amorphous SiOCN with 11 at.% H (Si40O40N18C10H14 model), reaction Si-N + H2S → Si-SH + H-N of one molecule with one Si-N bond, attack on Si bonded to 3 O and 1 N at one representative 1.74 Å bond, leaving N bonded to 1 H and 2 Si, its other bonds at 107° and 139° to the attacked one; PBE0-D3(BJ) on r²SCAN+rVV10 geometries (remark: barely checked against measurements; the glass is a bond-switching model; probably about 0.2 eV too low, to judge by coupled cluster on molecules; the attacked bond doesn't fully break); relative TS energy ΔE_TS (w.r.t. the gas-phase reactant and guest-free glass) 2.13 eV; reaction barrier measured from the molecule's most stable state beside the bond 2.61 eV
amorphous-phase GeS2, reaction S-S + H2 → S-H + H-S of one molecule with one S-S bond, minimum from a search over such bonds; PBE0-D3(BJ) on r²SCAN+rVV10 geometries (remark: barely checked against measurements; a learned potential made the glass; probably about 0.2 eV too low, to judge by coupled cluster on molecules); relative TS energy ΔE_TS (w.r.t. the gas-phase reactant and guest-free glass) 2.09 eV
amorphous-phase Al2SiO5, reaction Al-O + HCl → Al-Cl + H-O of one molecule with one Al-O bond, one representative scissile bond (1.81 Å), attacked Al centre bound to 4 O, leaving-group O bound to 1 Si and 2 Al at 112° and 122° to the scissile bond; rev-vdW-DF2 on r²SCAN+rVV10 geometries (remark: barely checked against measurements; a learned potential made the glass; other bonds change too; probably about 0.2 eV too low, to judge by coupled cluster on molecules; the search is unsure in glasses with a metal); relative TS energy ΔE_TS (w.r.t. the gas-phase reactant and guest-free glass) 1.90 eV
amorphous-phase HfAl2O5, reaction Hf-O + H2 → Hf-H + H-O of one molecule with one Hf-O bond, on average for 3 bonds taken as representative; PBE0-D3(BJ) on r²SCAN+rVV10 geometries (remark: barely checked against measurements; a learned potential made the glass; probably about 0.2 eV too low, to judge by coupled cluster on molecules; the search is unsure in glasses with a metal; at some sites the attacked bond doesn't fully break); relative TS energy ΔE_TS (w.r.t. the gas-phase reactant and guest-free glass) 2.23 eV
amorphous GeSe, reaction Ge-Se + H2 → Ge-H + H-Se of one molecule with one Ge-Se bond, at one 2.53 Å bond picked for a low transition state, with the attacked Ge bonded to 2 Se and 1 Ge, and the leaving Se to 2 Ge at an angle of 99° to the bond; PBE0-D3(BJ) on r²SCAN+rVV10 geometries (remark: barely checked against measurements; a learned potential made the glass; probably about 0.2 eV too low, to judge by coupled cluster on molecules; the highest of 2 saddles; a higher saddle may lie on the way); relative TS energy ΔE_TS (w.r.t. the gas-phase reactant and guest-free glass) 0.93 eV; reaction barrier measured from the molecule's most stable state beside the bond 0.99 eV
hydrogen-free silicon oxycarbide glass with 9 atomic percent carbon (simulated as Si42C10O64), reaction Si-C + H2S → Si-SH + H-C of one molecule with one Si-C bond, attack at Si bearing 3 O and 1 C, at one 1.94 Å bond selected for a low-energy TS, leaving C attached to 4 Si with its other bonds at 106°, 110° and 114° to this one; r²SCAN on r²SCAN+rVV10 geometries (remark: barely checked against measurements; the glass is a bond-switching model; probably about 0.2 eV too low, to judge by coupled cluster on molecules); relative TS energy ΔE_TS (w.r.t. the gas-phase reactant and guest-free glass) 2.03 eV; reaction barrier measured from the molecule's most stable state beside the bond 2.22 eV
diamond(111) with one H on each top C atom, etch step (*C)3CH + NF2(g) → (*C)3C• + NHF2(g) (NF2• taking H), A_cell = 0.88 nm²; RPBE//r²SCAN+rVV10 (remark: r2SCAN+rVV10 missed its lab check on barriers; semilocal DFT tends to lower or remove radicals' barriers); transition-state energy relative to the separated reactants 1.10 eV; reverse barrier height measured from the adsorbed product state 0.12 eV
borosilicate glass with four B to 15 Si (modelled as Si30B8O72), reaction B-O + H2 → B-H + H-O of one molecule with one B-O bond, at one 1.36 Å bond picked as typical, with the attacked B bonded to 3 O, and the leaving O to 1 B and 1 Si at an angle of 125° to the bond; r²SCAN on r²SCAN+rVV10 geometries (remark: barely checked against measurements; the glass is a bond-switching model; probably about 0.2 eV too low, to judge by coupled cluster on molecules; the attacked bond doesn't fully break); relative TS energy ΔE_TS (w.r.t. the gas-phase reactant and guest-free glass) 2.13 eV; reaction barrier measured from the molecule's most stable state beside the bond 2.17 eV
α-quartz SiO2(0001) with 9.7 F per nm², etch step (*O)2SiF2 + Cl(g) → (*O)SiClF2 + *O• (Cl• breaking the Si-O back bond, from the Si side), 1.44 nm² cell; HSE06-D3(BJ)//r²SCAN+rVV10 (remark: this method missed its lab check on barriers; semilocal DFT tends to lower or remove radicals' barriers; without the halogen atom's spin-orbit coupling); transition-state energy relative to the separated reactants 1.49 eV
amorphous-phase Al3O3N, reaction Al-O + NH3 → Al-NH2 + H-O of one molecule with one Al-O bond, one site selected as typical, initial bond length 1.98 Å, attacked Al linked to 3 O and 2 N, leaving-group O to 3 Al at 88° and 123° to the bond being broken; r²SCAN+rVV10 (remark: barely checked against measurements; a learned potential made the glass; other bonds change too; probably about 0.2 eV too low, to judge by coupled cluster on molecules; the search is unsure in glasses with a metal); relative TS energy ΔE_TS (w.r.t. the gas-phase reactant and guest-free glass) 2.94 eV
amorphous-phase Si2N2O, reaction Si-N + H2S → Si-SH + H-N of one molecule with one Si-N bond, one representative scissile bond of 1.75 Å making angles of 87° and 134° at N, first shells: 1 O and 3 N around the attacked Si, 3 Si around the leaving N; PBE0-D3(BJ) on r²SCAN+rVV10 geometries (remark: barely checked against measurements; a learned potential made the glass; probably about 0.2 eV too low, to judge by coupled cluster on molecules; the attacked bond doesn't fully break); relative TS energy ΔE_TS (w.r.t. the gas-phase reactant and guest-free glass) 3.51 eV; reaction barrier measured from the molecule's most stable state beside the bond 3.61 eV
amorphous SiBCN with 8 at.% H (Si28B24N54C8H10 model), reaction B-C + CH3OH → B-OCH3 + H-C of one molecule with one B-C bond, attack on B (linked to 2 N, 1 C) with C leaving (linked to 2 B, 2 Si, at 99°/111°/118° to the breaking bond), for one representative linkage of 1.55 Å; rev-vdW-DF2 on r²SCAN+rVV10 geometries (remark: barely checked against measurements; the glass is a bond-switching model; this glass's gap and easiest reactions may be those of defects; probably about 0.2 eV too low, to judge by coupled cluster on molecules); relative TS energy ΔE_TS (w.r.t. the gas-phase reactant and guest-free glass) 1.68 eV; reaction barrier measured from the molecule's most stable state beside the bond 2.39 eV
amorphous-phase ZnSnO3, reaction Sn-O + H2O → Sn-OH + H-O of one molecule with one Sn-O bond, for one 2.15 Å Sn–O bond chosen for a low-energy transition state, attacked Sn bonded to 6 O, leaving O bonded to 2 Sn and 1 Zn at 102° and 103° to that bond; r²SCAN+rVV10 (remark: barely checked against measurements; a learned potential made the glass; other bonds change too; probably about 0.2 eV too low, to judge by coupled cluster on molecules; the search is unsure in glasses with a metal; the attacked bond doesn't fully break); relative TS energy ΔE_TS (w.r.t. the gas-phase reactant and guest-free glass) 0.23 eV; reaction barrier measured from the molecule's most stable state beside the bond 0.76 eV
amorphous-phase As2Se3, reaction As-As + H2 → As-H + H-As of one molecule with one As-As bond, one bond chosen as typical (2.54 Å), attacked As coordinated by 2 Se and 1 As, leaving As by 2 Se and 1 As, angles to the bond 86°, 96°; PBE0-D3(BJ) on r²SCAN+rVV10 geometries (remark: barely checked against measurements; a learned potential made the glass; probably about 0.2 eV too low, to judge by coupled cluster on molecules); relative TS energy ΔE_TS (w.r.t. the gas-phase reactant and guest-free glass) 1.81 eV; reaction barrier measured from the molecule's most stable state beside the bond 1.72 eV
organosilicate glass (SiCOH) with one methyl group to each Si (modelled as Si22C22O33H66), reaction Si-CH3 + HBr → Si-Br + CH4 of one molecule with one Si-CH3 bond, at one 1.84 Å bond picked as typical, with the attacked Si bonded to O at 1.62, O at 1.63, O at 1.63 and C at 1.84 Å, and the leaving C to 3 H and 1 Si at angles of 111°, 111° and 111° to the bond; r²SCAN+rVV10 (remark: barely checked against measurements; the glass is a bond-switching model; probably about 0.2 eV too low, to judge by coupled cluster on molecules); relative TS energy ΔE_TS (w.r.t. the gas-phase reactant and guest-free glass) 1.52 eV; reaction barrier measured from the molecule's most stable state beside the bond 1.64 eV
amorphous hydrogenated silicon with 10 at.% hydrogen content (simulated as H12Si108), reaction Si-H + CH3OH → Si-OCH3 + H2 of one molecule with one Si-H bond, one 1.5 Å Si–H bond picked for a low transition state, attacked Si bonded to H at 1.50 Å and Si at 2.35, 2.45 and 2.49 Å, leaving H bonded to 1 Si; r²SCAN+rVV10 (remark: barely checked against measurements; a learned potential made the glass; other bonds change too; some cells of the glass have a lower form; probably about 0.2 eV too low, to judge by coupled cluster on molecules; counted from a lower form of the glass); relative TS energy ΔE_TS (w.r.t. the gas-phase reactant and guest-free glass) 1.21 eV
amorphous-phase GeSe2, reaction Ge-Se + NH3 → Ge-NH2 + H-Se of one molecule with one Ge-Se bond, a single typical 2.35 Å bond between the attacked Ge (bound to 4 Se) and the leaving Se (bound to 2 Ge, bond angle 107°); r²SCAN+rVV10 (remark: barely checked against measurements; a learned potential made the glass; probably about 0.2 eV too low, to judge by coupled cluster on molecules; the highest of 2 saddles); relative TS energy ΔE_TS (w.r.t. the gas-phase reactant and guest-free glass) 1.17 eV; reaction barrier measured from the molecule's most stable state beside the bond 1.31 eV
phosphosilicate glass (PSG) with P:Si = 1:8 (Si32P4O74 model), reaction Si-O + H2S → Si-SH + H-O of one molecule with one Si-O bond, on average for 3 bonds taken as representative; r²SCAN+rVV10 (remark: barely checked against measurements; the glass is a bond-switching model; probably about 0.2 eV too low, to judge by coupled cluster on molecules); relative TS energy ΔE_TS (w.r.t. the gas-phase reactant and guest-free glass) 2.31 eV; reaction barrier measured from the molecule's most stable state beside the bond 2.00 eV
β-Si3N4(10-10) with a mixed termination of 4.5 NH2 nm⁻² and 4.5 NH nm⁻², etch step (*N)3Si(NH2) + HCl(g) → (*N)2SiCl(NH2) + *NH (HCl breaking the Si-N back bond), A_cell = 1.32 nm²; RPBE//r²SCAN+rVV10 (remark: r2SCAN+rVV10 missed its lab check on barriers; a higher saddle may lie on the way; the saddle covers only a later part of the step); transition-state energy relative to the separated reactants 1.23 eV
a-SiOₓ (x = 1.5, Si44O66 model), reaction Si-Si + H2 → Si-H + H-Si of one molecule with one Si-Si bond, at one 2.41 Å bond picked as typical, with the attacked Si bonded to 4 Si, and the leaving Si to 2 O and 2 Si at angles of 102°, 110° and 118° to the bond; r²SCAN on r²SCAN+rVV10 geometries (remark: barely checked against measurements; the glass is a bond-switching model; other bonds change too; probably about 0.2 eV too low, to judge by coupled cluster on molecules); relative TS energy ΔE_TS (w.r.t. the gas-phase reactant and guest-free glass) 2.26 eV; reaction barrier measured from the molecule's most stable state beside the bond 2.31 eV
amorphous-phase InGaZnO4, reaction Ga-O + CH3OH → Ga-OCH3 + H-O of one molecule with one Ga-O bond, typical Ga–O bond 1.86 Å, attacked Ga with 5 O, leaving O bonded to 2 Ga, 1 In and 1 Zn, angles to the bond 91°, 100° and 158°; r²SCAN on r²SCAN+rVV10 geometries (remark: barely checked against measurements; a learned potential made the glass; other bonds change too; probably about 0.2 eV too low, to judge by coupled cluster on molecules; the search is unsure in glasses with a metal; the attacked bond doesn't fully break; includes a lasting rearrangement of the glass); relative TS energy ΔE_TS (w.r.t. the gas-phase reactant and guest-free glass) 3.27 eV
silicon-rich amorphous SiN:H network in which H makes up 13% of the atoms (Si52N56H16 cell), reaction Si-H + H2 → Si-H + H2 of one molecule with one Si-H bond, scissile bond 1.48 Å, one site picked for low product energy, Si reaction center bound to 2 H and 2 N, departing H bound to 1 Si; r²SCAN+rVV10 (remark: barely checked against measurements; the glass is a bond-switching model; other bonds change too; probably about 0.2 eV too low, to judge by coupled cluster on molecules); relative TS energy ΔE_TS (w.r.t. the gas-phase reactant and guest-free glass) 2.49 eV; reaction barrier measured from the molecule's most stable state beside the bond 2.51 eV
Ge(100)(2×1)-H, one H atop each dimer atom, etch step Br(g) → Br (on its neighbour Ge), with none of the surface's bonds parted (the first reaction of Br• near the Ge-Ge back bond of (*Ge)GeBr3; once the site has reacted with 2 HBr), 1.28 nm² slab cell; HSE06-D3(BJ)//r²SCAN+rVV10 (remark: this method missed its lab check on barriers; a barrierless path may exist; a lower path may exist; another bond may react more easily; its electronic state is in doubt; semilocal DFT tends to lower or remove radicals' barriers; the etchant has already bound at the start; the saddle may be that of another motion; without the halogen atom's spin-orbit coupling); transition-state energy relative to the separated reactants -0.68 eV
a-C:H with 36 at.% H (modeled as C96H54), reaction C-C + HBr → C-Br + H-C of one molecule with one C-C bond, at one 1.58 Å bond picked for a low transition state, with the attacked C bonded to 4 C, and the leaving C to 1 H and 2 C at angles of 110° and 125° to the bond; rev-vdW-DF2 on r²SCAN+rVV10 geometries (remark: barely checked against measurements; the glass is a bond-switching model; probably about 0.2 eV too low, to judge by coupled cluster on molecules; a higher saddle may lie on the way); relative TS energy ΔE_TS (w.r.t. the gas-phase reactant and guest-free glass) 0.31 eV
Si(100)(2×1)-Cl, one Cl atop each dimer atom, etch step (*Si)2(*SiCl)SiCl + Cl(g) → (*Si)(*SiCl)SiCl2 + *Si• (Cl• breaking the Si-Si back bond; biaxially strained by +2%), 1.23 nm² slab cell; rev-vdW-DF2//r²SCAN+rVV10 (remark: r2SCAN+rVV10 missed its lab check on barriers; a barrierless path may exist; semilocal DFT tends to lower or remove radicals' barriers; the saddle may be that of another motion; without the halogen atom's spin-orbit coupling); transition-state energy relative to the separated reactants -0.39 eV
amorphous-phase HfSiO4, reaction Hf-O + CH3OH → Hf-OCH3 + H-O of one molecule with one Hf-O bond, at one 1.98 Å bond selected for a low transition-state energy, attacked Hf coordinated by 6 O, leaving O by 1 Si and 1 Hf, Hf–O–Si angle 142°; r²SCAN on r²SCAN+rVV10 geometries (remark: barely checked against measurements; a learned potential made the glass; other bonds change too; probably about 0.2 eV too low, to judge by coupled cluster on molecules; the search is unsure in glasses with a metal; the attacked bond doesn't fully break; a higher saddle may lie on the way); relative TS energy ΔE_TS (w.r.t. the gas-phase reactant and guest-free glass) -0.14 eV; reaction barrier measured from the molecule's most stable state beside the bond 0.37 eV
fluorinated wurtzite ZnO(10-10) with 11.9 F/nm², ligand transfer F* + B(OCH3)3 → OCH3* + BF(OCH3)2, which hands OCH3 to a top Zn atom (originally bonded to 4 F and 1 O), 1.34 nm² slab cell; r²SCAN+rVV10 (remark: this method missed its lab check on barriers; a higher saddle may lie on the way; a lower path may exist; the saddle covers only a later part of the step; the surface is metastable, as it has a lower form); transition-state energy relative to the separated reactants -0.70 eV
Si40C44H60 model of a-SiC:H at 42 at% H, reaction Si-CH3 + H2S → Si-SH + CH4 of one molecule with one Si-CH3 bond, for cleavage of one typical Si–C bond of length 1.86 Å, Si center bound to 4 C, departing C bound to 3 H and 1 Si, angles at C of 107°, 113° and 114° to the bond; rev-vdW-DF2 on r²SCAN+rVV10 geometries (remark: barely checked against measurements; the glass is a bond-switching model; probably about 0.2 eV too low, to judge by coupled cluster on molecules; the highest of 2 saddles); relative TS energy ΔE_TS (w.r.t. the gas-phase reactant and guest-free glass) 2.41 eV; reaction barrier measured from the molecule's most stable state beside the bond 2.35 eV
amorphous-phase La2Si2O7, reaction La-O + CH3OH → La-OCH3 + H-O of one molecule with one La-O bond, for cleavage of one typical La–O bond of length 2.64 Å, La center bound to 8 O, departing O bound to 1 Si and 3 La, angles at O of 94°, 98° and 113° to the bond; r²SCAN on r²SCAN+rVV10 geometries (remark: barely checked against measurements; a learned potential made the glass; other bonds change too; probably about 0.2 eV too low, to judge by coupled cluster on molecules; the search is unsure in glasses with a metal); relative TS energy ΔE_TS (w.r.t. the gas-phase reactant and guest-free glass) 2.34 eV; reaction barrier measured from the molecule's most stable state beside the bond 1.15 eV
amorphous hydrogenated silicon carbonitride (a-SiCN:H) containing 21 at.% hydrogen (Si46N32C26H28 model), reaction Si-N + HCl → Si-Cl + H-N of one molecule with one Si-N bond, at one 1.71 Å bond picked for a low transition state and as typical, with the attacked Si bonded to 1 H and 3 N, and the leaving N to 1 H and 2 Si at angles of 92° and 131° to the bond; r²SCAN+rVV10 (remark: barely checked against measurements; the glass is a bond-switching model; this glass's gap and easiest reactions may be those of defects; probably about 0.2 eV too low, to judge by coupled cluster on molecules; the highest of 2 saddles; the attacked bond doesn't fully break); relative TS energy ΔE_TS (w.r.t. the gas-phase reactant and guest-free glass) -0.42 eV; reaction barrier measured from the molecule's most stable state beside the bond 0.17 eV
bare InN(0001)-2×2 surface with In adatoms, reaction Ga(C2H5)3(g) → Ga(C2H5)2* + C2H5* (dissociative adsorption; Ga(C2H5)2 goes to the In adatom and C2H5 to the In rest atom) at an adatom and the nearest rest atom (bare In and bare In), in-plane supercell area 1.30 nm²; rev-vdW-DF2//r²SCAN+rVV10 (remark: r2SCAN+rVV10 missed its lab check on barriers; a barrierless path may exist; a lower path may exist; its electronic state is in doubt); transition-state energy relative to the separated reactants -0.86 eV
amorphous-phase Y2Si2O7, reaction Si-O + HF → Si-F + H-O of one molecule with one Si-O bond, on average for 2 bonds taken as representative; rev-vdW-DF2 on r²SCAN+rVV10 geometries (remark: barely checked against measurements; a learned potential made the glass; probably about 0.2 eV too low, to judge by coupled cluster on molecules; the search is unsure in glasses with a metal; many such bonds gave no path; at some sites a higher saddle may lie on the way; at some sites the H passes by way of another atom); relative TS energy ΔE_TS (w.r.t. the gas-phase reactant and guest-free glass) 1.30 eV